Calculated properties

Formula	Space group	Theory	Debye temperature (elastic) [K]
Bi₆Cd₄O₁₃	Amm2	GGA-PBEsol	207.2
PbSr₃S₄	Pm3̄m	DFT-LDA	303.1
PbRb₂F₂Cl₂	I4/mmm	GGA-PBEsol	182.1
AgCa₂	I4/mmm	BLYP	218.2
CaWSeO3	P1	GGA-PBEsol	248.8
NbAlPb₂O₆	P4/mmm	GGA-PBEsol	502.9
Sn3Se4	C2/m	GGA-PBEsol	170.7
ordered Ca₂AsCl₀.₅I₀.₅	R3̄m	GGA-PBEsol	263.5